Computed values

compound & symmetry & system & method & remark & result \\
\hline
DyCrWO6 & Pna21 & (010) surface & r2SCAN+U & - & surface energy 1.44 J/m^2 \\
Pt3Ge5 & P4/mmm & - & DFT-r2SCAN & - & atomic volume 18.2 A^3/atom \\
AgScMoO5 & Pna21 & - & DFT-r2SCAN & - & density ρ 4.24 g cm⁻³; decomposition energy (negative if stable) 77 meV atom⁻¹; cohesive energy of the solid 5.59 eV atom⁻¹ \\
La3AgO5 & Pbcm & - & DFT-r2SCAN & - & net spin moment 0.00 μB/atom \\
Pr3Lu3CrSbTe & Pnnm & - & r2SCAN+DMFT at 600 K with a fixed double counting & 4f levels left out & magnetic-ion PDOS normalized to the total DOS at the poorer DMFT gap edge (0 when the gap is absent or determined by a wide band) 0.00 % \\
Mn2Co3Ga (010) surface & Cmmm & - & DFT-r2SCAN & - & surface energy 1.85 J/m^2 \\
Mn6GaGe & P4/mmm & - & revTPSS & - & density ρ 8.08 g cm⁻³; DOS at E_F 0.68 per eV per atom \\
BaCo2O4 & Cmc21 & - & DFT-HSE06 & - & theoretical energy gap 2.82 eV \\
Ti3Mo & Pm-3n & - & DFT-r2SCAN & - & net spin moment 0.48 μB/atom \\
SrBeO2 & I-42d & - & DFT-HSE06 & - & theoretical energy gap 6.40 eV \\
Ga5C & Aem2 & - & DFT-r2SCAN & - & density ρ 5.68 g cm⁻³; decomposition energy (negative if stable) 29 meV atom⁻¹; cohesive energy of the solid 3.61 eV atom⁻¹; DOS at E_F 0.14 per eV per atom \\
NaLiCdSiSe4 & Pc & - & DFT-HSE06 & - & theoretical direct gap E_g^dir 3.41 eV \\
ReIr (100) surface & Pmma & - & DFT-r2SCAN & - & surface energy 3.07 J/m^2 \\
Sc3TiMnP5 & P3m1 & - & r2SCAN+rVV10 & - & enthalpy of formation -1.36 eV atom⁻¹ \\
CrSeBr & P-3m1 & - & r2SCAN+rVV10 & the magnetic order is undecided & maximum atomic magnetic moment μ_max 2.96 μB; magnetization 0.51 T; lowest energy among non-FM spin configurations, referenced to FM 0.0 meV per magnetic atom \\
CaAs2 & P21/m & - & the learned potential PET-MAD, at its own relaxed structure and not DFT's & - & equilibrium volume predicted by a machine-learned interatomic potential 23.08 A^3/atom; formation energy ΔE_f with structures relaxed and evaluated by a machine-learned interatomic potential -0.858 eV atom⁻¹; energy relative to competing phases from a machine-learning potential at its own optimized geometries 4 meV atom⁻¹ \\